First-principles data

crystal  space group  case  method  theoretical largest energy gap near the Fermi level [eV]  theoretical HOMO-LUMO gap [eV]  net magnetic moment of the simulation cell (spin only) [μB]  maximum site-projected spin moment [μB]
Mg2Nb2O7  P-1, No. 2  neutral Nb_i defect, supercell size: 44 atoms  DD-RSH-CAM  3.064  2.749  1  0.605